Calculated properties

| compound | symmetry | case | method | remark | result |
|---|---|---|---|---|---|
| Ce1 H1 Se1 | P63/mmc | - | DFT (PBEsol) | without LO-TO splitting | highest optical phonon frequency at Γ 1058 1/cm |
| Cl4 Cs1 H2 Rb1 | I422 | - | DFT (PBEsol) | - | effective mass of electrons 0.42 m_0 |
| Cd2 Mg1 S2 Te1 | P3m1 | - | MS1 | - | calculated E_gap 0.62 eV |
| Li2Sc2STe3 | C2 | - | MACE-MPA-0 (machine-learned potential) | - | V/N 31.3 Å^3/atom |
| ScGaCO | R-3m | - | DFT (PBEsol) | - | V/N 11.8 Å^3/atom |
| Y5InN6 | P2/m | +1.6% biaxial strain in the (010) plane | r²SCAN+D3(BJ) | - | total energy per atom referenced to zero strain 8.199 meV atom⁻¹; avg. in-plane stress (+ = tension) 5.660 GPa |
| F8 Na6 Sr1 | R-3 | - | DFT (PBEsol) | - | modulus of rigidity (Hill average) 12.15 GPa; modulus of elasticity (Hill average) 33.38 GPa; stiffness matrix element C11 75.31 GPa; stiffness matrix element C12 40.11 GPa; stiffness matrix element C13 27.88 GPa |
| Hg2 Mg3 Te6 Zn1 | P3m1 | - | vdW-DF2 | - | V/N 36.9 Å^3/atom |
| Au1 Ni1 Pd4 | P4/mmm | - | hybrid DFT (HSE06) | doubtful: the run may have ended in a false, metastable or unconverged electronic or spin state; without LO-TO splitting | highest optical phonon frequency at Γ 239 1/cm |
| Ga1 Sb1 Si1 | P-3m1 | - | SevenNet-l3i5 (machine-learned potential) | - | modulus of rigidity (Hill average) 20.17 GPa; modulus of elasticity (Hill average) 53.44 GPa; stiffness matrix element C11 82.18 GPa; stiffness matrix element C12 40.82 GPa; stiffness matrix element C13 33.20 GPa; stiffness matrix element C33 78.89 GPa |
| Sc3GeC | Pm-3m | - | DFT (PBEsol) | - | electronic DOS in a window of about ±0.4 eV centered on the Fermi energy 0.439 states/eV per atom; highest phonon frequency at q = 0 for the cell used in the calculation 577.2 1/cm |
| Au1 Pt5 | P4/mmm | +1.2% equibiaxial strain in (001) | hybrid DFT (HSE06) | without LO-TO splitting | highest optical phonon frequency at Γ 189 1/cm |